Crystal  Symmetry  experiment  Method  Remark  Formation energy [eV per atom]
Y6ZnGeN8  P-42m  -  vdW-DF-C09  doubtful: it includes the strain energy of another functional's geometry  -1.4
rhombohedral LiGaTe$_2$  R$\bar{3}$m  -  DFT-PBEsol  -  -0.4
trigonal Li$_2$TiF$_6$  P$\bar{3}$1m  -  DFT-HSE06  -  -3.4
tetragonal SrHg$_2$In$_2$  I4/mmm  -  LAK  doubtful: it includes the strain energy of another functional's geometry  -0.1
tetragonal WNbGeSi$_3$  P4/mmm  -  PET-OMAD-S (machine-learned potential)  -  -0.4
monoclinic MnNb$_2$O$_6$  C2/m  -  DFT-HSE06  -  -2.6
monoclinic In$_2$GaAsSb$_2$  Cm  -  DFT-r2SCAN  -  0.0
KTlLi4Nb2S8  Pm  -  DFT-HSE06  -  -1.2
tetragonal MgAg$_2$GeO$_4$  I$\bar{4}$  -  optB88-vdW  doubtful: it includes the strain energy of another functional's geometry  -1.5
NiAuIn4  P4/mmm  -  OFR2  -  -0.2
cubic PdAuSn  F$\bar{4}$3m  -  DFT-r2SCAN  -  -0.1
LaAu3Cu2  P6/mmm  -  optB88-vdW  doubtful: it includes the strain energy of another functional's geometry  -0.3
orthorhombic Ga$_3$BNAs$_3$  Pmm2  -  DFT-PBEsol  -  -0.1
Zr2CN  Pmma  -  BEEF-vdW  -  -1.2
orthorhombic ordered YNi$_2$GeSb$_{0.5}$As$_{0.5}$  Amm2  -  PET-OMat-S (machine-learned potential)  -  -0.7
trigonal ReSSe  P$\bar{3}$m1  -  LDA+SOC  doubtful: it includes the strain energy of another functional's geometry  -0.2
tetragonal HfTiN$_2$S  I4mm  -  DFT-PBEsol  -  -1.5
rhombohedral ordered Cd$_{0.75}$Hg$_{0.25}$Se$_{0.25}$Te$_{0.75}$  R3m  -  r2SCAN+D3(BJ)  -  -0.5
monoclinic In$_4$SnO$_8$  C2/m  -  DFT (LDA)  doubtful: it relaxed to a cell whose proportions differ from the given one's by over 8%  -1.9
triclinic CaAg$_2$SiSeS$_3$  P1  -  DFT-r2SCAN  -  -0.9
monoclinic Bi$_2$S$_3$  C2/c  Bi2S3 (bismuthinite, Pnma): formation enthalpy = -143.1 kJ/mol, or -0.2966 eV/atom  rVV10  -  -0.5
tetragonal Mn$_2$AlGe  I4mm  -  AM05  doubtful: it includes the strain energy of another functional's geometry  -0.2
monoclinic YInF$_4$  C2/c  -  DFT-PBEsol  -  -3.2
orthorhombic Y$_2$Au$_2$Al  Cmmm  -  DFT-PBEsol  -  -0.8
trigonal NaLiGeF$_6$  P312  -  r2SCAN+D3(BJ)-ATM  -  -3.0
monoclinic SrKTlO$_2$  C2/m  -  vdW-DF-C09  -  -2.0
tetragonal AgCuNiSnTe$_4$  I$\bar{4}$  -  MACE-MPA-0 (machine-learned potential)  -  -0.1
orthorhombic MgHfGeO$_5$  Cmc2$_1$  -  DFT-r2SCAN  -  -2.8
trigonal MoReS$_3$Se  P3m1  -  DFT (LDA)  doubtful: it includes the strain energy of another functional's geometry  -0.7
tetragonal LuCr$_2$Si$_2$  I4/mmm  -  PET-OMat-S (machine-learned potential)  -  -0.4
trigonal Al$_6$P$_2$AsSb$_3$  P3m1  -  optB88-vdW  -  -0.4
cubic Pt$_3$Tl  Pm$\bar{3}$m  -  PET-OMAD-S (machine-learned potential)  -  0.0